| Compound | Case | Method | Remark | Result |
|---|---|---|---|---|
| hydroxylated α-cristobalite SiO2(101) with 4.9 single silanols per nm² | reaction O-Hf(MeCp)2(OMe)* + H2O → O-Hf(MeCp)2(OH)* + MeOH (co-reactant's ligand exchange; following O-H* + Hf(MeCp)2Me(OMe) → O-Hf(MeCp)2(OMe)* + CH4; the grafted Hf is bonded to one O of the surface), in-plane supercell area 1.63 nm² | transition-state theory on HSE06-D3(BJ)//r²SCAN+rVV10 | r2SCAN+rVV10 missed its lab check on barriers; a higher saddle may lie on the way | log10 of the reaction rate per free site in s⁻¹ from the gas at 1 Torr and 100 °C -8.6; log10 of the reaction rate per free site in s⁻¹ from the gas at 1 Torr and 200 °C -6.6; log10 of the reaction rate per free site in s⁻¹ from the gas at 1 Torr and 300 °C -5.2; log10 of the reaction rate per free site in s⁻¹ from the gas at 1 Torr and 400 °C -4.3; log10(k/s⁻¹) from the adsorbed state at 100 °C -6.9; log10(k/s⁻¹) from the adsorbed state at 200 °C -3.0 |
| coincidence interface of Cu(111) with Ti(0001) | heterointerface cell of 4:3 surface cells at 30°, Ti lattice strained to fit by -0.6% and -0.6% | r2SCAN meta-GGA | not checked against measurements; an idealized interface | work of separation for cohesive failure in the Cu, leaving its interfacial layer bonded to the other side 2.93 J/m^2 |
| amorphous multicomponent oxide with In, Ga and Zn cations in a mole ratio of 2:3:1 | H atom (neighbours Ga at 1.61 Å (which has 3 O), In at 2.08 Å (5 O); nearest O at 2.65 and 2.67 Å) at an O vacancy holding one H (charge 0; as H on metal; the missing O was bonded to 2 In, 1 Ga and 1 Zn; nearest metals In at 1.9 Å, In at 2.0 Å, In at 2.6 Å, In at 2.8 Å and Ga at 3.4 Å) | HSE06 on r²SCAN geometries | a learned potential made the glass; this form is never the stable one in HSE06 | l = 0 component of the spin population in the atom's PAW augmentation sphere 0.002 electrons |
| gaseous Ni(thd)2 | thd: 2,2,6,6-tetramethyl-3,5-heptanedionato | ωB97M-V//PBE0-D3(BJ) | spin-contaminated; a ground state's spin is unsure | relative energy of the triplet state (singlet = 0) 9.7 kJ/mol |
| a-MoO3 surface (4.1 OH nm⁻²) representing the native oxide of molybdenum | HfCl4 adsorbed on a full inhibitor layer of aniline (bound by aniline + OH* → C6H6N* + H2O; 2.7 per nm²), less one molecule per cell,, in-plane cell area 1.46 nm² | r²SCAN+rVV10 | one patch of a glass that a learned potential made | nearest-neighbour distance from the molecule's Cl to surface Mo 2.91 angstrom; nearest-neighbour distance from the molecule's Hf to surface O 2.12 angstrom; elevation of the precursor's Hf above the highest non-hydrogen atom of the undisturbed layer -2.3 angstrom; sum of the Bader net atomic charges over the adsorbed molecule -0.05 e |
| non-crystalline InGaZnO4 formed by cooling at 3 kelvin per picosecond | O atom (neighbours Zn at 1.95 Å (which has 4 O), Ga at 1.97 Å (4 O), Zn at 2.02 Å (4 O), Zn at 2.18 Å (5 O)), melt-quench model no. 2, without defects, 1 eV smearing, energy calibration from the experimental ZnO peak position | r²SCAN with a full core hole | such values missed their lab check; a learned potential made the glass | E_onset (O K-edge, σ = 0.25 Mb) 532.18 eV; O K-edge XAS intensity-weighted average energy (IWAE, 528–548 eV) 538.28 eV; X-ray absorption peak energy E_p (O K edge, 1st of 3 peaks) 534.9 eV; O K-edge absorption peak energy (2nd of 3 peaks) 537.7 eV; O K-edge absorption peak energy (3rd of 3 peaks) 543.3 eV |
| BaZrO3 perovskite | (110) film at +2% biaxial strain, space group Ibam, pseudocubic axes a ≤ b | DFT-LDA | the same calculation in r2SCAN+rVV10 missed its lab check; r2SCAN+rVV10 missed a lab check of how strain shifts anatase's soft mode | frequency of the a-polarised soft phonon 88 cm^-1; soft-mode frequency ω_s in the b direction 88 cm^-1; c-axis soft-mode frequency 105 cm^-1; relative weight of the soft mode in the phonon part of the permittivity (E ∥ a) 0.35; proportion of the ionic dielectric response along b arising from the soft phonon 0.36; c-axis soft-mode contribution normalized to the c-axis ionic dielectric constant 0.62 |
| HfO2(-111) (monoclinic, hydroxylated, 2.3 terminal OH nm⁻² + 2.3 bridging OH nm⁻²) | surface Hf atom (bonded to 6 O, and to Cl of the adsorbate; 1.6 Å below the adsorbate-free surface's top heavy atom; one of 2 alike) beside intact adsorbed HfCl4, θ = 0.76 nm⁻² | HSE06 ΔSCF on r²SCAN+rVV10 geometries | its lab check passed, but had no case like this; partly dissociated, with a bond stretched by over 18%; at best metastable, as a reacted form is lower; a bond of the surface opens; less sure for a transition metal in a compound | ΔE_B(Hf 4f7/2) relative to the substrate line 0.20 eV |
| amorphous In-Ga-Zn oxide (In:Ga:Zn = 1:1:4) | O atom (bonded to 3 In and 1 Zn; to 3 In and 2 Zn without the defect; 3.08 Å from the defect) at an O vacancy holding two H (charge 0; as two H on metals; the missing O was bonded to 1 In and 3 Zn; nearest metals Zn at 1.9 Å, Zn at 2.1 Å, Zn at 2.3 Å, In at 2.6 Å and Zn at 3.1 Å) | HSE06 on r²SCAN geometries | such values missed their lab check; a learned potential made the glass | ¹⁷O quadrupole coupling constant (C_Q) -0.77 MHz |
| gas-phase reaction [La(OiPr)3]2 → 2 La(OiPr)3 | - | r²SCAN-D4//PBE0-D3(BJ) | not checked against measurements | ΔH_diss(298 K) 212.4 kJ/mol |
| indium zinc oxide (amorphous, 1 In per 1 Zn) | O atom (bonded to 3 In and 1 Zn; 3.69 Å from the defect) at interstitial H (charge -1; as a hydroxyl; nearest metals Zn at 2.4 Å, Zn at 2.6 Å, Zn at 2.7 Å, Zn at 2.7 Å and Zn at 2.9 Å) | LAK on r²SCAN geometries | such values missed their lab check; a learned potential made the glass; it may ionize in a larger cell; metals trap two of the electrons, and in HSE06 such forms are almost never as stable as charge +1; includes a lasting rearrangement of the glass | ¹⁷O quadrupole coupling constant (C_Q) 2.51 MHz |
| hydrogenated amorphous silicon carbonitride (SiCN:H) with 39% H (modelled as Si36N22C28H54) | reaction Si-N + HBr → Si-Br + H-N of one molecule with one Si-N bond, at one 1.77 Å bond picked for a low transition state, with the attacked Si bonded to 1 H, 1 N and 2 C, and the leaving N to 1 H and 2 Si at angles of 114° and 121° to the bond | r²SCAN+rVV10 | this method missed its lab check on reaction energies; the glass is a bond-switching model | product-state energy with the free molecule plus empty glass as the zero of energy (negative = more stable) -1.64 eV |
| P-4m2 Si3Ge doped with 1.5×10²¹ cm⁻³ Sb (4.17% of the Si sites) | ordered alloy, periodic array of neutral dopants, site beside 2 Si and 2 Ge, at the undoped r2SCAN lattice, site symmetry mm2, no spin-orbit coupling | r2SCAN meta-GGA | not checked against measurements; another form is close in energy, and other methods may prefer it | energy of the conduction valley at 0.33 of the way from Γ to Z relative to the band edge (undoped host) 0.189 eV; change on doping in the energy of the conduction valley at 0.33 of the way from Γ to Z relative to the band edge -0.020 eV |
| gaseous SiCl3(acac)⁺ | doublet, in loosely held pieces, cation of: (acetylacetonato)trichlorosilane | ωB97X-D3(BJ) | - | zero-point energy 3.268 eV |
| β-Si3N4 | silicon–nitrogen divacancy (VSi–VN), on N bonded to 3 Si at 1.74 Å on average, magnetization 0 μB per cell at charge -1 and 1 μB per cell at charge -2, not the lowest-energy form at charge -2 | DD-r²SCAN | a lower electronic state was found; one charge is never the lowest (negative U); such values missed their lab check | E_rel (q = -1, from the q = -2 geometry) 2.55 eV; E_rel (q = -2, from the q = -1 geometry) 3.36 eV |
| c-Si | complex of interstitial H and a C substitutional (H_{i}–C_{Si}), charge -1, C3v symmetry, local vibrational mode: the 2nd highest of 4, a bend or wag of H across its bond to C, 2-fold degenerate | PBEsol at r²SCAN's lattice | - | harmonic mode frequency ω (64-site supercell, Brillouin zone sampled at one point) 941 cm^-1 |
| the reaction Ni(tmeda)* → Ni* + tmeda* on Si-terminated NiSi2(111) | tmeda: tetramethylethylenediamine | rev-vdW-DF2 | - | transition-state Ni–N bond length for the bond being broken 3.02 angstrom; abs(ν_imag) at the TS, rigid slab 51 cm^-1; Bader charge on the adsorbate in the transition state (net) -0.26 e; ZPE correction to E_a,fwd -0.02 eV |
| ion-pair production in the gas phase (e + CrO2I2 → I⁺ + CrO2I⁻ + e) | - | r²SCAN-D4//ωB97X-D3(BJ) | not checked against measurements; the double hybrid and the other functionals disagree; includes a large, rough spin-orbit shift | thermodynamic energy threshold E_thr at 0 K 9.34 eV |
| O vacancy near the interface of an amorphous HfO2 layer on a WSe2 monolayer | 6.3 Å from interface 2 in a-HfO2, coordinated by 3 Hf | HSE06+D3(BJ) | one site in one model; a metastable level; the glass itself may hold the carrier; this method missed its lab check; includes rebonding | vertical level above valence band of monolayer WSe2 (charge 0 to +1) 0.27 eV; Franck-Condon relaxation energy in charge state +1 after the vertical transition from 0 1.07 eV; ΔQ between the relaxed geometries of charge states +1 and 0 15.1 amu^½ Å |
| CHC/CoAl(110), Al/Co-terminated surface | slab cell with a surface area of 0.91 nm² | RPBE//rev-vdW-DF2 | not checked against measurements | E_f per adsorbate at 1.1 nm⁻² (average, referenced to CH4(g) and H2(g)) 3.15 eV; E_f per adsorbate at 4.4 nm⁻² (average, referenced to CH4(g) and H2(g)) 3.01 eV; E_f per adsorbate at 5.5 nm⁻² (average, referenced to CH4(g) and H2(g)) 3.25 eV; E_f per adsorbate at 6.6 nm⁻² (average, referenced to CH4(g) and H2(g)) 3.43 eV; E_f per adsorbate at 7.7 nm⁻² (average, referenced to CH4(g) and H2(g)) 3.74 eV; E_f per adsorbate at 8.8 nm⁻² (average, referenced to CH4(g) and H2(g)) 4.03 eV |
| gaseous IrF2Cl | name: chlorodifluoroiridium | ωB97M-V//ωB97X-D3(BJ) | - | Ir 5d character of the orbital vacated on vertical ionization 62 %; Cl 3p character of the orbital vacated on vertical ionization 36 %; hole-orbital RMS radius (vertical ionisation) 1.5 angstrom |
| surface step CH2CN* + O* → CHCN* + OH* on the (111) face of nickel | - | r²SCAN+rVV10//rev-vdW-DF2 | not checked against measurements | Δ_rE for separately adsorbed species 0.19 eV |
| slab model of the orthorhombic Pca21 ZrO2 (110) surface (free-standing, 8 cation layers) | c as the polar axis, biaxial strain of +3%, no adsorbates | r²SCAN+rVV10 | not checked against measurements | mean d(M–O_2c) at the surface 2.01 angstrom; average Bader charge on surface O atoms bonded to 2 cations -1.25 e; mean d(M–O_3c) at the surface 2.15 angstrom; average Bader charge on surface O atoms bonded to 3 cations -1.32 e |
| decomposition of adsorbed Mo(PF2)(PF3) to adsorbed Mo(PF2) and adsorbed PF3 on the Mo(110) surface | - | rev-vdW-DF2 | this method puts whole depositions too far uphill | Δ_rE for separately adsorbed species 0.40 eV |